First-principles data

crystal; symmetry; functional; remark; net magnetic moment [μB per atom]
SrMg3Pd; P4/mbm; r2SCAN; -; 0.00
RbSi2P3; P-4m2; PBEsol; -; 0.00
HgSn2; I4/mmm; r²SCAN+rVV10; -; 0.00
Cs4Cu2PdS6; P-1; r2SCAN; -; 0.00
MgSe2; Pnnm; r²SCAN+rVV10; -; 0.00
NaLi2CaF5; Pmm2; r2SCAN; -; 0.00
Bi4O7; P21; r²SCAN+rVV10; -; 0.00
KLi4Sb4; Immm; PBEsol; -; 0.00
La2Yb2Sb3; I4/mmm; r2SCAN; the magnetic order is undecided; 0.03
ThRh3Ga2; P6/mmm; r²SCAN+rVV10; -; 0.00
CsNbWO6; Ima2; r2SCAN; -; 0.00
SrIrSb; I4_1md; r2SCAN; -; 0.00
BaTeCl6; R-3; r²SCAN+rVV10; -; 0.00
LaGe3; R-3m; PBEsol; -; 0.00
BaLa3Bi4; Pm-3m; r2SCAN; -; 0.00
CsNaAg2Te2; I4/mcm; r2SCAN; -; 0.00
SrLuS2; R-3m; r2SCAN; -; 0.00
antifluorite potassium hexachloropalladate(IV); -; r2SCAN; -; 0.00
Cu3Ga3Se4Br4; P-4; r2SCAN; -; 0.00
LiBi2; I4/mmm; r²SCAN+rVV10; -; 0.00
Ti2NCl2; P-3m1; r²SCAN+rVV10; -; 0.00
GeSbAs; Pnma; r2SCAN; -; 0.00
Tl6WO12; R-3; r2SCAN; -; 0.00
(SCl2)(I2); C2/c; rev-vdW-DF2; -; 0.00
cesium telluride (Cs2Te); Pnma; HSE06+D3; -; 0.00
Tl3BaInI6; Cmc21; r²SCAN+rVV10; -; 0.00
KCd(CO3)F; P-6c2; r2SCAN; -; 0.00
α-boron suboxide; -; r2SCAN; -; 0.00
trifluoramine oxide (NOF3); P-3m1; r²SCAN+D4; -; 0.00
thallium hexafluoroaluminate (Tl3AlF6); Fm-3m; HSE06; -; 0.00
Ag2SiP2; Ibam; r²SCAN+rVV10; -; 0.00
MgGaI3; R-3; optB86b-vdW; -; 0.00